Crystal	Symmetry	System	Method	Remark	Result	lab value
Fe5Ga	Cmmm	-	r²SCAN	without LO-TO splitting	top optical phonon 301 cm⁻¹	-
monoclinic VSbF2	C2/m, monoclinic	-	r2SCAN+U+rVV10	has imaginary modes; without LO-TO splitting	top optical phonon 431 cm⁻¹	-
orthorhombic Y2RhIrAl	Imm2, orthorhombic	-	PBEsol + spin-orbit coupling	-	superconducting gap 0.072 meV; London penetration depth 78 nm; coherence length 760 nm; Sommerfeld coefficient with phonon enhancement 8.5 mJ/(K² mol of formula units); states of both spins at Fermi level 0.50 per eV per atom; plasma energy 3.0 eV	-
monoclinic Sn3(P2O7)2	P2_1/c, monoclinic	-	r²SCAN	-	mean phonon frequency (Sn) 147 cm-1; mean phonon frequency (P) 634 cm-1; mean phonon frequency (O) 513 cm-1	-
Na4Cd2Si3O10	C2/c	at 300 K	r²SCAN	-	frequency below which heat is carried (50%) 49 cm-1; frequency below which heat is carried (90%) 156 cm-1	-
orthorhombic PNF2	Cmc2_1, orthorhombic	-	r2SCAN and r2SCAN+rVV10	-	refractive indices for light polarised (along a) 1.415; refractive indices for light polarised (along b) 1.477; refractive indices for light polarised (along c) 1.640	PNF2 (P21/c): refractive index = 1.43 (at 589 nm, middle principal value), refractive index = 1.379 (at 589 nm, least principal value, 293 K)
rhombohedral KLaS2	R-3m, rhombohedral	-	r2SCAN+rVV10	-	energy of formation -2.21 eV per atom	-
tetragonal CaPd2As2	I4/mmm, tetragonal	-	r²SCAN	-	resistivity at 300 K 27.0 μΩ cm	-
orthorhombic Sc2TeSe2	Immm, orthorhombic	at 600 K	r2SCAN+rVV10	-	lattice thermal conductivity 3.0 W/(m K); isotopically pure lattice thermal conductivity 3.0 W/(m K); lattice thermal conductivity in 100 nm grains 2.1 W/(m K); lattice thermal diffusivity 2.0 mm²/s; isochoric heat capacity 1.54 MJ/(m³ K); heat capacity weighted anharmonic linewidth percent of frequency 4.9	-
hexagonal Ba3Sc2TeO9	P6_3mc, hexagonal	free carriers (electrons)	r2SCAN + spin-orbit coupling	-	Seebeck coefficient at 600 K (doping 1e+18 per cm³) -573 μV/K; Seebeck coefficient at 600 K (doping 1e+19 per cm³) -375 μV/K; Seebeck coefficient at 600 K (doping 1e+20 per cm³) -188 μV/K; Seebeck coefficient at 600 K (doping 1e+21 per cm³) -55 μV/K	-
MgGa2TeO6	C2/c	electrons	r2SCAN + spin-orbit coupling	-	Seebeck coefficient at 600 K (doping 1e+18 per cm³) -624 μV/K; Seebeck coefficient at 600 K (doping 1e+19 per cm³) -426 μV/K; Seebeck coefficient at 600 K (doping 1e+20 per cm³) -232 μV/K; Seebeck coefficient at 600 K (doping 1e+21 per cm³) -73 μV/K	-
rhombohedral PdSiF6	R-3, rhombohedral	at 600 K	r²SCAN	-	lattice thermal conductivity (a) 3.5 W/(m K); lattice thermal conductivity (b) 3.5 W/(m K); lattice thermal conductivity (c) 4.3 W/(m K)	-
triclinic MgMo3S4	P-1, triclinic	-	r2SCAN + spin-orbit coupling	The undoped crystal's own electrons and holes change the coefficient by 10 μV/K or more up to 10¹⁸ per cm³ at 900 K, and the second set's often at heavier doping and lower temperature too. Those values hang on the gap, and on giving electrons and holes the same relaxation time. r2SCAN usually makes a gap too narrow. HSE06 gives these bands a gap of 1.89 eV	undoped Seebeck coefficient (900 K) -283 μV/K	-
monoclinic CuNbO3	P2_1/c, monoclinic	-	r²SCAN	-	rms displacement along one axis at 0 K (Cu) 0.052 Å; rms displacement along one axis at 0 K (Nb) 0.034 Å; rms displacement along one axis at 0 K (O) 0.058 Å	-
tetragonal Ba3TiS5	I4/mcm, tetragonal	-	r2SCAN+rVV10	-	highest phonon frequency 500 cm-1; highest longitudinal phonon frequency at gamma 500 cm-1; mean phonon frequency 172 cm-1; Debye temperature of the mean phonon frequency 331 K; widest phonon gap 178 cm-1; zero point energy 32.1 meV/atom	-
orthorhombic Cs2Zn3S4	Ibam, orthorhombic	-	r2SCAN and r2SCAN+rVV10	-	electronic permittivity 4.40; ionic permittivity 4.23; refractive index 2.10; birefringence 0.137; reflectance below the gap 0.126; electronic polarisability 28.6 Å³ per formula unit	-
monoclinic Be2Si2AsP3	C2, monoclinic	at 300 K	r²SCAN	-	lattice thermal conductivity within one 100 nm grain (a) 20 W/(m K); lattice thermal conductivity within one 100 nm grain (b) 21 W/(m K); lattice thermal conductivity within one 100 nm grain (c) 22 W/(m K)	-
MgZnTe2	I-42d	-	r2SCAN+rVV10	-	rms displacement at 298 K (Mg, c) 0.136 Å; rms displacement at 298 K (Mg, perpendicular to c) 0.131 Å; rms displacement at 298 K (Zn, c) 0.129 Å; rms displacement at 298 K (Zn, perpendicular to c) 0.133 Å; rms displacement at 298 K (Te, c) 0.117 Å; rms displacement at 298 K (Te, perpendicular to c) 0.116 Å	-
trigonal AgTaTeO6	P-31c, trigonal	-	r²SCAN	-	electron Frohlich coupling 2.65; electron polaron binding 121 meV; hole Frohlich coupling 3.73; hole polaron binding 195 meV; hole polaron mass 4.7 m_e; mean longitudinal polar phonon 49 meV	-
rhombohedral Cs3Y2Br9	R-3c, rhombohedral	at 300 K	r2SCAN+rVV10	-	lattice thermal conductivity (a) 0.29 W/(m K); lattice thermal conductivity (b) 0.29 W/(m K); lattice thermal conductivity (c) 0.36 W/(m K)	-
trigonal Li2SiF6	P321, trigonal	holes	r2SCAN + spin-orbit coupling	The holes are so heavy that they may hop rather than move in bands, which the calculation assumes	highest power factor over relaxation time (300 K) 8.0 ×10¹⁰ W/(m K² s); highest power factor over relaxation time (600 K) 6.6 ×10¹⁰ W/(m K² s); highest power factor over relaxation time (900 K) 5.6 ×10¹⁰ W/(m K² s)	-
hexagonal TmMgGa	P-62m, hexagonal	holes	HSE	-	Seebeck coefficient at 300 K (doping 1e+18 per cm³) -16 μV/K; Seebeck coefficient at 300 K (doping 1e+19 per cm³) -16 μV/K; Seebeck coefficient at 300 K (doping 1e+20 per cm³) -14 μV/K; Seebeck coefficient at 300 K (doping 1e+21 per cm³) 17 μV/K	-
tetragonal Zn2GaPN4	I-4, tetragonal	at 300 K	r²SCAN	-	median free path (heat carriers) 290 nm; median speed (heat carriers) 4.4 km/s; median lifetime (heat carriers) 62 ps	-
monoclinic Ag2Al2Te3S	C2, monoclinic	-	r2SCAN+rVV10 and r2SCAN	-	elastic constant (C44) 21.5 GPa; elastic constant (C55) 14.9 GPa; elastic constant (C66) 26.6 GPa; elastic constant (C15) -8.8 GPa; elastic constant (C25) 1.9 GPa; elastic constant (C35) 3.2 GPa	-
black ZnP2	-	holes	r2SCAN + spin-orbit coupling	The undoped crystal's own electrons and holes change the coefficient by 10 μV/K or more up to 10¹⁸ per cm³ at 900 K, and the second set's often at heavier doping and lower temperature too. Those values hang on the gap, and on giving electrons and holes the same relaxation time. r2SCAN usually makes a gap too narrow. HSE06 gives these bands a gap of 1.45 eV	highest power factor over relaxation time (300 K) 9.7 ×10¹⁰ W/(m K² s); highest power factor over relaxation time (600 K) 23 ×10¹⁰ W/(m K² s); highest power factor over relaxation time (900 K) 37 ×10¹⁰ W/(m K² s)	-
tetragonal Ba2SrBN3	P4/mmm, tetragonal	-	r2SCAN + spin-orbit coupling	The undoped crystal's own electrons and holes change the coefficient by 10 μV/K or more up to 10¹⁸ per cm³ at 900 K, and the second set's often at heavier doping and lower temperature too. Those values hang on the gap, and on giving electrons and holes the same relaxation time. r2SCAN usually makes a gap too narrow. HSE06 gives these bands a gap of 1.80 eV	undoped carriers of each sign (600 K) 1.6e+15 per cm³; undoped carriers of each sign (900 K) 1.3e+17 per cm³	-
tetragonal Ag2AlBS4	I-4, tetragonal	free carriers (electrons)	r2SCAN + spin-orbit coupling	-	highest power factor over relaxation time (with a coefficient of at least 100 microvolt per K, 300 K) 2.2 ×10¹⁰ W/(m K² s); highest power factor over relaxation time (with a coefficient of at least 100 microvolt per K, 600 K) 12 ×10¹⁰ W/(m K² s)	-
hexagonal LiBaP	P6_3/mmc, hexagonal	-	r2SCAN+rVV10	-	isochoric specific heat at 298 K 0.389 J/(g K)	-
Na3Ir(NO2)6	R-3m	holes	HSE06 + spin-orbit coupling	-	Seebeck coefficient at 900 K (doping 1e+18 per cm³) 800 μV/K; Seebeck coefficient at 900 K (doping 1e+19 per cm³) 602 μV/K; Seebeck coefficient at 900 K (doping 1e+20 per cm³) 403 μV/K; Seebeck coefficient at 900 K (doping 1e+21 per cm³) 202 μV/K	-
orthorhombic Nd2US5	Pnma, orthorhombic	-	r2SCAN+U and PBEsol+U	-	electronic permittivity 8.95; ionic permittivity 11.3; refractive index 2.99; birefringence 0.077; reflectance below the gap 0.249; electronic polarisability 31.9 Å³ per formula unit	-
Cs2Hg3Ge2S8	P-1	-	r2SCAN+rVV10	-	mean phonon frequency (Cs) 51 cm-1; mean phonon frequency (Hg) 65 cm-1; mean phonon frequency (Ge) 208 cm-1; mean phonon frequency (S) 233 cm-1	-
monoclinic C10H14CuIS2	C2/m, monoclinic	holes	HSE06 + spin-orbit coupling	The holes are so heavy that they may hop rather than move in bands, which the calculation assumes	Seebeck coefficient at 900 K (doping 1e+18 per cm³) 721 μV/K; Seebeck coefficient at 900 K (doping 1e+19 per cm³) 523 μV/K; Seebeck coefficient at 900 K (doping 1e+20 per cm³) 323 μV/K; Seebeck coefficient at 900 K (doping 1e+21 per cm³) 112 μV/K	-